First-principles data

low-density amorphous structure of InGaZnO4 at 5.24 grams per cubic centimetre, O atom (bonded to 3 In and 1 Zn; 2.85 Å from the defect) at an O vacancy (charge 0; the missing O was bonded to 2 In and 2 Zn; nearest metals In at 2.1 Å, In at 2.1 Å, Zn at 2.5 Å, Zn at 2.6 Å and Ga at 3.7 Å) by DFT-r2SCAN (remark: not checked against measurements; a learned potential made the glass; includes a lasting rearrangement of the glass; with the core hole its sign may differ) -> initial-state oxygen 1s core-electron binding energy minus its mean value in the film without defects 0.76 eV, initial-state O 1s core-level binding energy shift relative to the same atom in the defect-free structure 0.24 eV
a-InGaZnO (In:Ga:Zn = 2:1:2), O atom (bonded to 2 In and 1 Ga; 3.36 Å from the defect) at an O vacancy (charge 0; the missing O was bonded to 1 In, 1 Ga and 1 Zn; nearest metals Ga at 1.6 Å, Zn at 1.6 Å, In at 2.0 Å, In at 3.5 Å and Ga at 3.6 Å) by DFT-r2SCAN (remark: not checked against measurements; a learned potential made the glass; with the core hole its sign may differ) -> initial-state oxygen 1s core-electron binding energy minus its mean value in the film without defects -0.41 eV, initial-state O 1s core-level binding energy shift relative to the same atom in the defect-free structure 0.05 eV
a-InGaZnO (In:Ga:Zn = 3:2:1), O atom (bonded to 2 In, 1 Ga and 1 Zn; 3.29 Å from the defect) at an O vacancy (charge 0; the missing O was bonded to 2 In and 2 Ga; nearest metals In at 1.9 Å, Ga at 2.2 Å, In at 2.3 Å, Ga at 2.4 Å and In at 2.9 Å) by DFT-r2SCAN (remark: not checked against measurements; a learned potential made the glass; with the core hole its sign may differ) -> initial-state oxygen 1s core-electron binding energy minus its mean value in the film without defects 0.35 eV, initial-state O 1s core-level binding energy shift relative to the same atom in the defect-free structure -0.04 eV
a-InGaZnO (In:Ga:Zn = 4:2:3), O atom (bonded to 1 In and 2 Ga; 3.27 Å from the defect) at interstitial H (charge +1; as a hydroxyl; nearest metals Zn at 2.5 Å, Zn at 2.7 Å, Zn at 2.8 Å, In at 2.9 Å and Ga at 3.6 Å) by DFT-r2SCAN (remark: not checked against measurements; a learned potential made the glass; without the cell's charged background, about 0.2 eV higher per unit of positive charge; with the core hole its sign may differ) -> initial-state oxygen 1s core-electron binding energy minus its mean value in the film without defects 0.37 eV, initial-state O 1s core-level binding energy shift relative to the same atom in the defect-free structure 0.01 eV